crystal & space group & system & functional & remark & CBM effective mass [m₀] & observed \\
\hline
Sr$_{3}$Al$_{3}$Si$_{2}$SbO$_{14}$ & P321 & - & optB88-vdW & - & 0.52 & - \\
CuYS$_{2}$ & P$\bar{4}$m2 & - & PBEsol & - & 0.29 & - \\
SrTlO$_{6}$Br & P312 & - & optB88-vdW & - & 0.43 & - \\
ZnAl$_{2}$Se$_{4}$ & R$\bar{3}$m & biaxially strained by +2% in the (0001) plane & rev-vdW-DF2 & - & 0.14 & - \\
GaScB$_{2}$N$_{4}$ & I$\bar{4}$m2 & - & r²SCAN & - & 0.34 & - \\
La$_{2}$SiO$_{5}$ & C2/c & - & AM05 & - & 0.72 & - \\
Ge$_{2}$H$_{6}$O$_{2}$S & Cmcm & - & rVV10 & - & 0.78 & - \\
rutile SnO$_{2}$ & P4$_{2}$/mnm & biaxially strained by +1.5% in the (100) plane & AM05 & - & 0.17 & unstrained SnO2 (P42/mnm): electron mass = 0.3 m_e (density-of-states) \\
Pb2Sn6Se7S & Cm & -2% biaxial strain in the (010) plane & r²SCAN+rVV10 & - & 0.19 & - \\
Sc$_{4}$Se$_{3}$Te$_{3}$ & R$\bar{3}$m & (0001) plane strained biaxially by +1.5%, remaining dimensions unchanged & r²SCAN+D3(BJ) & - & 0.67 & - \\
HgZnO$_{2}$ & R$\bar{3}$m & biaxially strained by -0.8% in the (10$\bar{1}$0) plane & HSE06 & doubtful: a label or description may not fit the structure that was computed & 0.38 & - \\
Y$_{3}$GaO$_{6}$ & Cmc2$_{1}$ & uniaxial [100] strain of +0.8% & PBEsol & - & 0.46 & - \\
HfSn$_{2}$S$_{4}$Se$_{2}$ & P$\bar{3}$m1 & - & rev-vdW-DF2 & - & 0.42 & - \\
Ba2Sr4N3H3 & C2/m & - & HSE03 & - & 0.58 & - \\
OsTlBr$_{6}$ & R$\bar{3}$m & uniaxial [11$\bar{2}$0] strain of +0.75% & PBEsol & doubtful & 1.04 & - \\
Ga$_{2}$AlP$_{3}$ & Cm & - & r²SCAN & doubtful & 0.29 & - \\
cubic Ba$_{2}$BiTaO$_{6}$ & - & pressure: 5 GPa & r²SCAN & - & 0.84 & - \\
SrIn2SnO6 & R-3 & -0.5% biaxial strain in the (0001) plane & HSE06 & - & 0.34 & - \\
SnZrO$_{3}$ & P4mm & - & PBEsol & - & 0.33 & - \\
Al$_{5}$PSb$_{4}$ & I$\bar{4}$ & - & r²SCAN & doubtful & 0.34 & - \\
MgZn4Se2Te3 & R3m & +2% uniaxial strain along [11-20] & r²SCAN & - & 0.14 & - \\
Mg2ZnS2Se & Cmc21 & - & PBEsol & - & 0.21 & - \\
NiAs-type MgTe & P63/mmc & +2% uniaxial strain along [11-20] & r²SCAN & - & 0.29 & - \\
Mg2SO4 & P2/c & - & r²SCAN+D3(BJ) & doubtful & 0.57 & - \\